Computed values

Calculations on Li2BaV2O7 (R32) with r2SCAN yield an electron DOS mass m_de of 6.1 m_0, a conduction band effective density of states N_c at 300 K of 3.8e+20 per cm³, a ΔE to next CB of 0.00 eV, an effective mass (holes) of 7.7 m_0, a density of states effective mass of holes of 14 m_0 and a valence-band effective DOS at 300 K of 1.3e+21 per cm³. Calculations on GaInSn3 (P2_1/m) with r2SCAN yield a second-order elastic constant C46 of 2.4 GPa.